Calculated properties

alpha-aluminium oxide (#167), Co(i) defect, charge +2, spin 3/2, about Ci symmetry, nucleus: Al with 6 O at 1.83 to 2.01 Å, 3.69 Å from the atom with the most spin, mean of 2 alike by DD-PBE0 on HSE06 geometries (remark: the sign means little, as η is near 1) -> quadrupole coupling eQVzz/h of ²⁷Al 2.58 MHz
vacancy on a W site near the interface of amorphous HfO2 on monolayer WSe2, 3.2 Å into the monolayer WSe2 from interface 1, at a site bonded to 6 Se, Fermi level at the VBM of monolayer WSe2, against bcc W by HISS (remark: one site in one model; the defect moves or rebonds away from this site; a hybrid's energy for a metal is a doubtful reference; not checked against measurements) -> formation energy (charge +2) 4.55 eV
gas-phase dissociative ionization e⁻ + TeMePh → TePh⁺ + CH3 + 2 e⁻ by CCSD(T)//ωB97X-D3(BJ) (remark: not checked against measurements) -> thermochemical threshold energy at 0 K 10.13 eV
gas-phase ligand-exchange reaction SnH3(CH3) + AlH3 → SnH4 + AlH2(CH3) by transition-state theory with Eckart tunneling on ωB97M-V//ωB97X-D3(BJ) (remark: not checked against measurements) -> log10 of the rate constant in cm³ molecule⁻¹ s⁻¹ (100 °C, high-pressure limit) -19.9, log10 of the rate constant in cm³ molecule⁻¹ s⁻¹ (200 °C, high-pressure limit) -18.4, log10 of the rate constant in cm³ molecule⁻¹ s⁻¹ (300 °C, high-pressure limit) -17.5, log10 of the rate constant in cm³ molecule⁻¹ s⁻¹ (400 °C, high-pressure limit) -16.8
an O vacancy near the interface of monoclinic HfO2(001) on amorphous SiO2, 0.8 Å into the monoclinic HfO2 from interface 2, total charge 0, reaction: among the atoms of the O vacancy + H2, a step that forms Hf-H by HISS (remark: one path at one site in one model; a more direct path may be much lower; a doubtful saddle; no saddle lies above both ends; not checked against measurements) -> energy of the transition state relative to the neutral site alone and H2 in the gas -0.50 eV
ordered AlSb0.125As0.875 (#216), C(As) defect, ordered alloy, site 24g, 4 × Al at ⟨d⟩ = 2.47 Å, μi = μi(elemental) for every species by rev-vdW-DF2 with HSE06 band edges (remark: not checked against measurements) -> formation energy with Fermi level in mid gap 1.69 eV, most stable charge with Fermi level in mid gap -1 e
AlN (aluminium nitride) (#186), substitutional C on the N site at a pure-screw threading dislocation (b = c), Burgers vector b = [0001], ξ ∥ [0001], most stable core structure found, defect spacing of 10.0 Å along the dislocation line by DFT (r2SCAN) (remark: this method missed its lab check in Si) -> binding energy to the dislocation (positive if they attract, Fermi level 1.18 eV above the valence band) 3.87 eV, binding energy to the dislocation (positive if they attract, Fermi level 3.33 eV above the valence band) 1.54 eV
Cl-terminated Si(100)-(2×1) (one Cl per dimer atom), C atom (in C4H11N; bonded to 3 C and N) of reacted tBuNH2 (bonded to the surface, from which Cl came loose), areal coverage of 0.85 per square nanometer by HSE06 ΔSCF on r2SCAN+rVV10 geometries (remark: other products may be lower) -> core-level C 1s binding energy (from the vacuum level of the adsorbate-free surface, calibrated to one measured line) 292.20 eV
single nickel adatom on a bare InP(110) surface by transition-state theory on rev-vdW-DF2 with r2SCAN+rVV10's prefactor (remark: the same calculation in r2SCAN+rVV10 missed its lab check on barriers; the adatom is metastable, as it's lower once it enters or rearranges the surface; it lies within the top layers, so is no ordinary adatom) -> rate per path of hopping in the second easiest direction (25 °C) 6.4e-11 s⁻¹, rate per path of hopping in the second easiest direction (100 °C) 2.2e-06 s⁻¹, rate per path of hopping in the second easiest direction (250 °C) 0.32 s⁻¹, rate per path of hopping in the second easiest direction (400 °C) 230 s⁻¹
F-terminated amorphous HfO2 (6.7 F nm⁻²), surface Hf atom (bonded to 4 O and 2 F, and to Cl of the adsorbate; 3.2 Å below the adsorbate-free surface's top heavy atom) beside intact adsorbed HfCl4, areal coverage of 0.84 per square nanometer by r2SCAN on r2SCAN+rVV10 geometries (remark: one small patch, and a learned potential made the glass; the surface is metastable, as it has a lower form; a bond of the surface opens) -> Bader charge of Hf (ground state) 2.68 e, Bader charge of Hf (with the core hole, counting its charge) 2.83 e
the reaction CH3C(CH)O* → CH3CCH* + O* on Ir(100) by optB88-vdW//rev-vdW-DF2 (remark: the same calculation in rev-vdW-DF2 missed its lab check) -> activation barrier from the adsorbed reactant 0.95 eV
non-crystalline Ga-Zn oxide of metal composition Ga:Zn = 1:5, Ga atom (bonded to 4 O at 1.81 to 1.94 Å), non-defective cell, melt-quench realization 4 by HSE06 on r2SCAN geometries (remark: such values missed their lab check; a learned potential made the glass) -> quadrupole coupling C_Q of ⁷¹Ga 22.0 MHz
CoSi2 (Fm-3m), Cr on Si's site, rich limits set by the pure elements or spontaneous vacancies, ignoring other compounds by PBEsol on r2SCAN geometries (remark: not checked against measurements) -> solution energy (Co-rich, Cr from bulk Cr) 0.00 eV, solution energy (Si-rich, Cr from bulk Cr) 0.87 eV
hydroxyl-terminated hexagonal La2O3(0001) with a surface OH density of 10.0 nm⁻², band of the Hf-Cl stretch of Cl bonded to Hf (one mode per cell) at the reacting site after the step O-H* + O-HfCl3* → (O)2HfCl2* + HCl (earlier: HfCl4 binds at O-H and loses Cl as HCl), supercell cross-section 1.2 nm² by r2SCAN+rVV10 (remark: not checked against measurements; one of several forms of this termination; the product may have lower forms; less sure, as it couples to atoms that were held) -> infrared intensity (per cell, field normal to the surface) 45 km/mol
interstitial O atom in the vicinity of the a-HfO2/a-InGa3Zn2O8 interface, 5.9 Å into the amorphous InGa3Zn2O8 from interface 1, bonded to 1 Ga + 1 O + 1 Zn at charge 0, bonded to 3 Ga at charge -2 by HISS (remark: one site in one model; a metastable level in HSE06; the glass itself may hold the carrier; the defect moves or rebonds away from this site; its depth differs with its charge; the same calculation in HSE06 missed its lab check) -> transition level above valence band of amorphous InGa3Zn2O8 (0/-1) 3.01 eV
Si0.5Ge0.5(001)/SiO2 heterostructure with the Si0.5Ge0.5 epitaxially strained to Si, Si atom (bonded to 3 O at 1.63 to 1.65 Å and 1 Si at 2.47 Å; 1.4 Å from the defect's centre; 5.9 Å into the amorphous SiO2 from the other interface) at an O vacancy (charge 0; 5.6 Å into the amorphous SiO2 from the interface) in a stack by hybrid DFT (HSE06) (remark: one small model of the interface; the alloy is an ordered stand-in) -> intrinsic-atomic-orbital (IAO) charge of Si (ground state) 1.39 e
SiHCl2–H bond-breaking step SiH2Cl2* → SiHCl2* + H* on Si-terminated t-WSi2(112) with 9.6 CO nm⁻² preadsorbed, cell cross-section 1.24 nm^2 by r2SCAN+rVV10//rev-vdW-DF2 (remark: the same calculation in rev-vdW-DF2 missed its lab check on clean surfaces' barriers; the surface itself rearranges; the layer rearranges into a lower form than its reference; the layer has a lower arrangement that the search missed; counts from the reactant's rearranged layer; the top may be too high, as its layer is in a higher form than the reactant's; the search may have missed a lower arrangement of the layer; may include a further rebuilding of the surface; the layer is metastable; only an estimate, as no saddle converged) -> activation barrier from the adsorbed reactant 1.74 eV
atomic Zn adsorbed on Mo(110) precovered with 14.3 Zn per nm², 1.75 nm² cell by optB88-vdW//rev-vdW-DF2 (remark: the same calculation in rev-vdW-DF2 missed its lab check on clean surfaces) -> adsorption energy (negative if bound) -0.69 eV
non-crystalline Ga-Zn oxide of metal composition Ga:Zn = 2:1, O atom (bonded to 3 Ga; 2.87 Å from the defect) at an O vacancy holding two H (charge 0; as two H on metals; the missing O was bonded to 2 Ga and 1 Zn; nearest metals Ga at 2.0 Å, Zn at 2.0 Å, Ga at 2.3 Å, Ga at 3.2 Å and Ga at 3.2 Å) by DFT (r2SCAN) (remark: such values missed their lab check; a learned potential made the glass) -> quadrupole coupling C_Q of ¹⁷O 2.33 MHz, field-gradient asymmetry η 0.68
a free-standing (011) film of 8 cation layers cut from monoclinic (P21/c) Hf0.5Zr0.5O2, Hf and Zr in alternate planes, with 3 HCl taken up on each face per 38 Å² cell by r2SCAN on r2SCAN+rVV10 geometries (remark: not checked against measurements; some molecules are loosely bound and turn easily; sensitive to the arrangement of H) -> magnitude of the difference between its faces' vacuum levels 0.79 eV
hydroxylated α-cristobalite SiO2(101) with 4.9 single silanols per nm², reaction O-Mn(iPr-amd)* + NH3 → O-Mn(NH2)* + HiPr-amd (co-reactant's ligand exchange; following O-H* + Mn(iPr-amd)2 → O-Mn(iPr-amd)* + HiPr-amd; the grafted Mn is bonded to one O and one OH of the surface; iPr-amd = N,N'-diisopropylacetamidinato), periodic surface cell, 1.63 nm² by rev-vdW-DF2//r2SCAN+rVV10 (remark: not checked against measurements) -> adsorption energy before reaction (negative if bound) -0.83 eV, reaction energy (from the separated reactants to the separated products, at the best site found) 0.79 eV, reaction energy (from the separated reactants to the adsorbed products, before desorption) -0.02 eV
the aqueous cleavage of the Ti-N bond of Ti(OH)3-NHTi(OH)3 (a cluster model of the oxidised surface of a nitride of Ti) by NH2OH (by its O), 3 further explicit waters, etchant at 1 mol/L, a path on which the metal first binds the new group by ωB97M-V/C-PCM//B3LYP-D4 (remark: this method missed its lab check; includes the metal's uptake of water; the metal may hold too few waters; forms with a further bridge, which can be much lower, were left out) -> Gibbs energy of the reactant complex relative to the separated reactants (25 °C) -33.7 kJ/mol, Gibbs energy of the first transition state relative to the separated reactants (Ti-O forms and H transfer, 25 °C) -21.7 kJ/mol, Gibbs energy of the intermediate relative to the separated reactants (with the bond whole and a new group other than water on the metal, 25 °C) -47.2 kJ/mol
Ta5N6 (P63/mcm), O trapped at a vacancy of N, O next to 5 Ta and 1 N by DFT (r2SCAN) (remark: the real crystal is probably full of vacancies, unlike this ideal one; rough, from a coarse k-mesh) -> relaxation volume 1.2 Å³
amorphous Hf2Si2O5N2, reaction Si-N + H2 → Si-H + H-N of one molecule with one Si-N bond, at one 1.71 Å bond picked for a low transition state, with the attacked Si bonded to 2 O and 2 N, and the leaving N to 1 Si and 3 Hf at angles of 84°, 123° and 134° to the bond by transition-state theory on r2SCAN+rVV10 (remark: not checked against measurements; a learned potential made the glass; other bonds change too; the search is unsure in glasses with a metal; rough, as the saddle's unstable mode wasn't resolved; the attacked bond doesn't fully break; a higher saddle may lie on the way; no tunnelling or back reaction) -> log10 of the rate constant in s⁻¹ (once the molecule is beside the bond, 400 °C) 2.6, log10 of the rate per bond in s⁻¹ (in equilibrium with the gas at 1 bar, 400 °C) -4.6, log10 of the rate constant in s⁻¹ (once the molecule is beside the bond, 900 °C) 6.7, log10 of the rate per bond in s⁻¹ (in equilibrium with the gas at 1 bar, 900 °C) 0.1
gaseous Te(tBu), name: (tert-butyl)tellurium by binary-encounter-Bethe (BEB) theory on G0W0 levels//ωB97X-D3(BJ) (remark: not checked against measurements) -> electron energy at the peak of the ionization cross section 63 eV
otherwise clean AlAs(110), reaction AsH2* → AsH* + H* (decomposition of an adsorbed fragment; the group's H moves to a surface As atom that is three or more bonds from its site) at two bonded surface atoms (Al-AsH2 and As-H), 1.36 nm² cell by r2SCAN+rVV10 -> H-As distance at the transition state (a bond that the reaction forms) 1.67 Å, As-H distance at the transition state (a bond that the reaction breaks) 2.00 Å, lower bound on the transition state's imaginary frequency 394 cm-1
GaAl3P4 (P-43m), Ca on Al's site, an ordered alloy, with the pure elements as reservoirs by rev-vdW-DF2 with HSE06 band edges (remark: not converged with the cell's size; not checked against measurements) -> formation energy with Fermi level in mid gap 1.20 eV, most stable charge with Fermi level in mid gap -1 e
N replacing O, plus added H, near the interface of an amorphous Al2O3 layer on amorphous InGa3Zn2O8, 2.5 Å deep in a-InGa3Zn2O8, measured from interface 1 by HISS (remark: one site in one model; includes a wider rearrangement of the stack; an unsure charge correction; the passivant doesn't stay bonded at the defect; not checked against measurements) -> binding energy (positive if bound) relative to a free H atom (charge +5 before and after) 3.75 eV, binding energy (positive if bound) relative to a free H atom (charge +4 before and after) 4.26 eV, binding energy (positive if bound) relative to a free H atom (charge +3 before and after) 4.37 eV, binding energy (positive if bound) relative to a free H atom (charge +2 before and after) 3.66 eV, binding energy (positive if bound) relative to a free H atom (Fermi level at the VBM of amorphous InGa3Zn2O8) 6.53 eV, binding energy (positive if bound) relative to a free H atom (Fermi level at mid-gap of amorphous InGa3Zn2O8) 4.62 eV
amorphous In-Ga-Zn oxide (In:Ga:Zn = 5:1:6), O atom (bonded to 4 Zn at 1.88 to 2.26 Å), defect-free, quenched sample 5 by DFT (r2SCAN) (remark: such values missed their lab check; a learned potential made the glass) -> quadrupole coupling C_Q of ¹⁷O 2.41 MHz, field-gradient asymmetry η 0.28
fcc nickel, Va(Ni)-Mg(Ni) pair, ground-state configuration along the migration path by DFT-PBEsol -> local moment on the solute 0.0 μB, change in the total moment from the defect -2.3 μB
the gas-phase protolysis ZrCl4 + CH3C(O)OH → Zr(CH3C(O)O)Cl3 + HCl by r2SCAN-D4//ωB97X-D3(BJ) (remark: the same calculation in ωB97M-V missed its lab check on transition metals' reaction enthalpies) -> reaction enthalpy at 298 K -12.9 kJ/mol
Si at the Mo(110)/TaN(0001) coincidence interface with N-terminated WC-type TaN, most compressed Mo site substituted (one solute per 1.05 nm²), 15:14 commensurate cells, misorientation 0.4°, TaN strains 1.4% and -0.7% by DFT (r2SCAN) (remark: not checked against measurements; an idealized interface, with no sites tried inside the TaN) -> segregation energy from a substitutional site in bulk Mo (negative if bound) 1.77 eV